First-principles data

We ran Boltzmann equation in the hybrid HSE06 on defect chalcopyrite ZnGa2Te4 (temperature: 700, grain: 20) and found that its mean lattice thermal conductivity at 700 K by the Boltzmann equation in HSE06 is 2.08 W/(m K), its lattice thermal conductivity in its worst direction at 700 K by the Boltzmann equation in HSE06 is 1.95 W/(m K), its ratio of the best direction's lattice thermal conductivity to the worst's at 700 K by the Boltzmann equation in HSE06 is 1.21, its mean width of the phonons, as a share of their frequency, at 700 K by the Boltzmann equation in HSE06 is 2.75 %, its share of the lattice thermal conductivity that is tunnelling between modes at 700 K by the Boltzmann equation in HSE06 is 3.79 % and its mean lattice thermal conductivity in grains of 20 nm at 700 K by the Boltzmann equation in HSE06 is 0.862 W/(m K).